At the PBEsol level, Zn2Mg5O7 (space group C2/m) (under biaxial strain of +1.5% in the (100) plane) shows a theoretical smallest direct gap of 2.688 eV. At the SevenNet-l3i5 (machine-learned potential) level, Ir2RuWO8 (space group Pmmm) shows a lowest optical phonon at the zone centre (negative if imaginary) of 72.11 cm⁻¹. At the LDA level, GaB5N3P3 (space group P3m1) (1.5 GPa) shows a density of states within about 0.4 eV of the Fermi level of 0.101 states/eV per atom. According to MACE-MPA-0 (machine-learned potential), CoVN2 (space group R-3m) has a formation energy of -0.30 eV/atom. According to PET-OMat-S (machine-learned potential), ordered Mg0.375Zn0.625O (space group Pm) has a volume of 12.3 Å³/atom. At the MS2 level, SnIn3 (space group Pmmn) shows a density of states within about 0.2 eV of the Fermi level of 0.510 states/eV per atom. At the PBE+D3(BJ) level, ordered MoSe0.25S1.75 (space group Cm) (under biaxial strain of +0.75% in the (001) plane) shows a lattice constant a of 25.14 Å, a lattice constant b of 3.187 Å, a lattice constant c of 5.466 Å, a density of 5.345 g/cm³, a mean distance to the nearest neighbour of 2.408 Å and a shortest distance from Se to its first shell of neighbours of 2.522 Å. At the rev-vdW-DF2 level, GeSb2S4 (space group R3m) (+1.5% biaxial strain in the (0001) plane) shows a strain normal to the (0001) plane of -1.655 %. At the Tersoff (force field) level, CSi3 (space group P3m1) (-1% biaxial strain in the (0001) plane) shows an energy relative to the unstrained cell of 1.531 meV/atom and a mean in-plane stress, positive in tension of -1.708 GPa. At the PET-OMat-S (machine-learned potential) level, A15 V3As (space group Pm-3n) (under biaxial strain of +1.5% in the (110) plane) shows an energy relative to the unstrained cell of 5.460 meV/atom and a mean in-plane stress, positive in tension of 4.384 GPa. At the PBEsol level, VTi3O8 (space group Cm) (under biaxial strain of +2% in the (001) plane) shows a volume of 11.9 Å³/atom. According to PET-OMat-S (machine-learned potential), SnSi4C5 (space group R3m) has a lowest optical phonon at the zone centre (negative if imaginary) of 104.1 cm⁻¹. According to r2SCAN, ordered Ge1.5Si1.5N4 (space group Pm) has a shortest distance from Ge to its first shell of neighbours of 1.797 Å and a longest distance from Ge to its first shell of neighbours of 1.850 Å. According to PET-OMAD-S (machine-learned potential), GeSi5 (space group P3m1) (at 1 GPa) has a volume of 20.2 Å³/atom. According to PBEsol, TiTa5C6 (space group C2/m) (under biaxial strain of +1.2% in the (001) plane) has a volume of 11.0 Å³/atom. According to vdW-DF-cx, Si2CGe (space group Pmn21) has a theoretical band gap of 0.00 eV. At the PET-OMat-S (machine-learned potential) level, CuCoTi2 (space group P4/mmm) shows a shear modulus (Hill average) of 27.23 GPa, a Young's modulus (Hill average) of 76.75 GPa, an elastic constant C11 of 158.8 GPa, an elastic constant C12 of 132.2 GPa, an elastic constant C13 of 131.2 GPa and an elastic constant C33 of 165.1 GPa. According to r2SCAN, pyrochlore Lu2Zr2O7 (space group Fd-3m) has a density of 7.617 g/cm³, a mean distance to the nearest neighbour of 2.124 Å, a lattice constant a of 10.40 Å and a mean distance from the Zr site to its 6 nearest neighbours of 2.076 Å. According to SevenNet-0 (machine-learned potential), WTi4N5 (space group Immm) has a shear modulus (Hill average) of 101.2 GPa, a Young's modulus (Hill average) of 273.1 GPa, a Poisson's ratio (Hill average) of 0.349, a longitudinal speed of sound in a polycrystal of 7.571 km/s, a transverse speed of sound in a polycrystal of 3.646 km/s and an elastic Debye temperature of 571.9 K. According to PBE+D3(BJ), ordered InAs0.75P0.25 (space group P-43m) (under biaxial strain of +2.4% in the (001) plane) has a theoretical band gap of 0.00 eV. According to MACE-MPA-0 (machine-learned potential), AlInCdO4 (space group Imma) has a formation energy of -2.06 eV/atom. According to PBE, TiMg2GeO6 (space group R3) has a formation energy of -2.50 eV/atom. According to TPSS, BaPbSn2O6 (space group P4/mmm) (remark: doubtful) has a hole mass (harmonic mean over directions) of 1.408 m_e. According to PBEsol, Al3NPAs (space group P3m1) (under biaxial strain of -0.8% in the (0001) plane) has a lattice constant a of 3.628 Å, a lattice constant c of 9.154 Å, a density of 3.196 g/cm³, a mean distance to the nearest neighbour of 2.143 Å, a shortest distance from P to its first shell of neighbours of 2.288 Å and a longest distance from P to its first shell of neighbours of 2.352 Å. At the PET-MAD-S 1.6 (machine-learned potential) level, AlRhLi2 (space group F-43m) shows a longitudinal speed of sound in a polycrystal of 5.445 km/s, a transverse speed of sound in a polycrystal of 2.921 km/s and an elastic Debye temperature of 410.8 K. At the rev-vdW-DF2 level, ReVSe4 (space group P-6m2) shows a lattice constant a of 3.337 Å, a lattice constant c of 12.35 Å, a density of 7.713 g/cm³, a mean distance to the nearest neighbour of 2.508 Å, a shortest distance from V to its first shell of neighbours of 2.489 Å and a longest distance from V to its first shell of neighbours of 2.489 Å. According to GFN1-xTB (tight binding), ordered Sn0.1Ge0.9 (space group Imm2) (uniaxial strain ε = +1.5% along [100]) has a volume of 25.1 Å³/atom. At the PBEsol level, SnCdNAs (space group R3m) shows a density of states within about 0.2 eV of the Fermi level of 0.463 states/eV per atom and a mean Fermi velocity of 3.920 10⁵ m/s. According to PBEsol, Sr2SnPbO6 (space group I4/m) has a mean electron effective mass of 0.26 m_e. At the PBEsol level, NiPtCo6Fe6 (space group P4mm) shows a net magnetic moment of 2.00 μB/atom. At the LAK level, Sn4SiGe3 (space group P3m1) (-1.5% biaxial strain in the (0001) plane) shows a density of states within about 0.2 eV of the Fermi level of 0.093 states/eV per atom. At the PBE level, NiTi3Si4 (space group Pmm2) (4 GPa) shows a theoretical band gap of 0.00 eV.